Computed values

Within DFT (r2SCAN), La1 Se8 Y3 (space group Cm) is found to have a shear modulus (Hill average) of 23.17 GPa, a Young's modulus (Hill average) of 61.64 GPa, a highest zone-centre vibration of the computed cell of 283.4 cm⁻¹, a Poisson's ratio (Hill average) of 0.331, a longitudinal speed of sound in a polycrystal of 4.194 km/s and a transverse speed of sound in a polycrystal of 2.110 km/s. Within SevenNet-0 (machine-learned potential), ordered Sc0.25In0.25Al0.5N (space group P-4m2) (at 7.5 GPa) (remark: without LO-TO splitting) is found to have a top optical phonon of 734 cm-1. ordered Hg0.5Zn0.5S0.5Se0.5 (space group R3m) was studied in PET-OMAD-S (machine-learned potential), where its elastic constant C44 equals 18.34 GPa, its Poisson's ratio (Hill average) equals 0.348, its longitudinal speed of sound in a polycrystal equals 3.608 km/s, its transverse speed of sound in a polycrystal equals 1.744 km/s and its elastic Debye temperature equals 203.0 K. Co3GeAl2 (space group P4/mmm) was studied in HSEsol, where its density of states within about 0.2 eV of the Fermi level equals 0.249 states/eV per atom, its spin polarisation near the Fermi level equals 19.64 %, its shear modulus (Hill average) equals 98.66 GPa, its Young's modulus (Hill average) equals 250.3 GPa, its elastic constant C11 equals 299.8 GPa and its elastic constant C12 equals 121.5 GPa.